Computed values

## orthorhombic TiSi₂ (titanium disilicide) [No. 70], interstitial boron (Bᵢ) diffusion, with a the shortest axis and c the longest, at the highest saddle for diffusion within the (001) plane, B next to 3 Si and 1 Ti, host Si displaced off the lattice sites
r²SCAN results
remark: rough, from a coarse k-mesh
Ω_rel: 8.8 Å3